Calculations on an In atom (bonded to 6 O; 3.02 Å from the defect) at an O vacancy holding two H (charge +2; as one H on metal and a hydroxyl; the missing O was bonded to 3 In and 1 Ga; nearest metals Ga at 1.8 Å, In at 2.2 Å, In at 2.5 Å, In at 2.8 Å and In at 3.6 Å) in amorphous InGaZnO_x (In/Ga/Zn molar ratio 10/1/1) with r2SCAN meta-GGA (remark: such values missed their lab check, which had only other elements; a learned potential made the glass; includes a lasting rearrangement of the glass) yield a ¹¹⁵In NMR quadrupolar coupling parameter C_Q of -162 MHz and a quadrupolar asymmetry parameter η_Q of 0.47.

With r2SCAN+rVV10, we obtain for Hf0.5Zr0.5O2 (polar orthorhombic, No. 29) doped with Al on 6.25% of cation sites and H on 3.12% of anion sites (zero stress, one Hf15Zr15Al2O62H2 SQS supercell, coherent switching, oxygen moving across the cation planes, Pbcm pathway) (remark: this method missed its lab check; real films switch at far lower fields) an intrinsic coercive field for forward switching, from the steepest slope of the energy path of 16.5 MV/cm and a homogeneous-switching coercive field from the path's steepest slope, backward of 15.6 MV/cm.